Computed values

Crystal; Symmetry; Theory; r²SCAN bandgap including SOC [eV]
RbUO3I; P2_1/m; r²SCAN with spin–orbit coupling; 1.12
Mg6Bi3Sb; Cmc2_1; r²SCAN with spin–orbit coupling; 0.41